Calculated properties

| crystal | system | method | average Lu–O bond length [Å] | shortest non-bonded F...H distance between molecules [Å] | closest approach of fluorine atoms in different molecules [Å] | closest approach of carbon atoms in different molecules [Å] |
|---|---|---|---|---|---|---|
| solid Lu(diglyme)(hfac)3 | molecular crystal, space group Pna21, 4 formula units per primitive cell, hypothetical packing copied from the Tb analogue | rev-vdW-DF2 | 2.360 | 2.43 | 2.71 | 3.46 |